Simulation summary

With r2SCAN on HSE06 geometries, we obtain for the nitrogen-hydrogen pair (N_i–H_i) in AlN (charge +1, spin 1/2, about C1 symmetry, nucleus: Al with 4 N at 1.84 to 1.93 Å, 2.73 Å from the atom with the most spin) a quadrupole coupling eQVzz/h of ²⁷Al of 14.4 MHz and a net spin on the atom (in its Voronoi cell) of 0.020 electrons.

Calculations on As on O's site in α-Al2O3 [R-3c] (charge 0, spin 1/2, about C2 symmetry, nucleus: Al with 6 O at 1.86 to 1.97 Å, 4.72 Å from the atom with the most spin, mean of 2 alike) with DD-PBE0 on HSE06 geometries yield a quadrupole coupling eQVzz/h of ²⁷Al of 1.93 MHz and a net spin on the atom (in its Voronoi cell) of 0.005 electrons.